{"compound": "amorphous InGaZnO4 generated with a cooling rate of 3 K/ps", "system": "O atom (bonded to 2 In and 1 Zn; 3.74 Å from the defect) at an O vacancy holding two H (charge 0; as two H on metals; the missing O was bonded to 2 In and 1 Ga; nearest metals Ga at 1.9 Å, In at 2.0 Å, In at 2.5 Å, Zn at 3.1 Å and Ga at 3.4 Å)", "method": "HSE06 on r²SCAN geometries", "remark": "such values missed their lab check; a learned potential made the glass", "NQCC C_Q for ¹⁷O [MHz]": 4.89}
{"compound": "a-SiO2 (4.1 OH/nm²)", "system": "band of the bend of OH bonded to Si (mixed with the Si-O stretch of OH bonded to Si; motion of the slab's own bonds; the higher in wavenumber of 2 such; one mode per cell) at the reacting site before the step O-H* + SiMe3Cl → O-SiMe2Cl* + CH4, 1.5 nm² supercell", "method": "r²SCAN+rVV10", "remark": "such values missed their lab check in r2SCAN+rVV10; one small patch, and a learned potential made the glass; less sure, as it couples to atoms that were held", "harmonic wavenumber [cm^-1]": 868}